We ran hybrid DFT (HSE06) on Ti₂Rh₂GaAl (P6̄m2, hexagonal) and found that its E_form is -0.89 eV per atom.